Calculated properties

Within r2SCAN, a (100)-oriented TaGaSrBaO6 surface (space group F-43m) is found to have a surface energy of 1.26 J/m².
The (102) surface of RhIrO4 (space group P-421m) was studied in r2SCAN, where its surface energy equals 1.89 J/m².
Within r2SCAN, a (110)-oriented L12 Sn3La surface is found to have a surface energy of 0.65 J/m².
The (331) surface of VIrGe (space group F-43m) was studied in r2SCAN (remark: may be polar), where its surface energy equals 2.28 J/m².
Within r2SCAN+rVV10, the (01-12) surface of AgBiTi2O6 (space group R3) (remark: may be polar) is found to have a surface energy of 1.36 J/m².
a (021)-oriented Cr11Rb8Cs2Te16 surface (space group Cm) was studied in r2SCAN, where its surface energy equals 0.18 J/m².
The (111) surface of Li2CuSb (space group F-43m) was studied in r2SCAN (remark: may be polar), where its surface energy equals 0.60 J/m².
Within r2SCAN+rVV10, a (301)-oriented NF3 surface (space group P2_13) is found to have a surface energy of 0.08 J/m².